First-principles data

* AgMg₂O₆Pu (space group R3): r²SCAN Pu–O nearest-neighbor distance 2.00 Å, Mg–O nearest-neighbor distance 2.04 Å, Ag–O nearest-neighbor distance 2.27 Å
* Rb3CaGe2Cl9 (space group P-3m1): r²SCAN+rVV10 Ge–Cl nearest-neighbor distance 2.60 Å, Ca–Cl nearest-neighbor distance 2.66 Å, Rb–Cl nearest-neighbor distance 3.69 Å